Within r2SCAN meta-GGA, orthorhombic LaCuS₂ (space group Pnma, orthorhombic) is found to have a ⟨q_Bader⟩(La) of 1.90 e, a ⟨q_Bader⟩(Cu) of 0.50 e and a ⟨q_Bader⟩(S) of -1.20 e. Within r2SCAN+rVV10, orthorhombic La₂InGaSe₅ (space group Cmc2₁, orthorhombic) is found to have a ⟨q_Bader⟩(La) of 1.82 e, a ⟨q_Bader⟩(In) of 0.62 e, a ⟨q_Bader⟩(Ga) of 1.04 e and a ⟨q_Bader⟩(Se) of -1.06 e. Within r2SCAN+rVV10, monoclinic C₆H₄Br₂ (space group P2₁/c, monoclinic) is found to have a ⟨q_Bader⟩(C) of -0.03 e, a ⟨q_Bader⟩(H) of 0.09 e and a ⟨q_Bader⟩(Br) of -0.09 e. triclinic Na₆RuF₁₂ (space group P-1, triclinic) was studied in r2SCAN meta-GGA, where its ⟨q_Bader⟩(Na) equals 0.90 e, its ⟨q_Bader⟩(Ru) equals 2.54 e and its ⟨q_Bader⟩(F) equals -0.66 e. Within r2SCAN meta-GGA, rhombohedral Ba₇Bi(BO₃)₆ (space group R-3, rhombohedral) is found to have a ⟨q_Bader⟩(Ba) of 1.64 e, a ⟨q_Bader⟩(Bi) of 2.14 e, a ⟨q_Bader⟩(B) of 2.39 e and a ⟨q_Bader⟩(O) of -1.55 e. Within r2SCAN+rVV10, triclinic Cs₂Cu₂Sb₂Se₅ (space group P-1, triclinic) is found to have a ⟨q_Bader⟩(Cs) of 0.80 e, a ⟨q_Bader⟩(Cu) of 0.37 e, a ⟨q_Bader⟩(Sb) of 0.85 e and a ⟨q_Bader⟩(Se) of -0.81 e. Ba3CeTe7 (space group Imm2) was studied in r2SCAN+rVV10, where its ⟨q_Bader⟩(Ba) equals 1.40 e, its ⟨q_Bader⟩(Ce) equals 1.69 e and its ⟨q_Bader⟩(Te) equals -0.84 e. Within r2SCAN meta-GGA, tetragonal FeCuZn₆ (space group P4/mmm, tetragonal) is found to have a ⟨q_Bader⟩(Fe) of 0.10 e, a ⟨q_Bader⟩(Cu) of -0.16 e and a ⟨q_Bader⟩(Zn) of 0.01 e.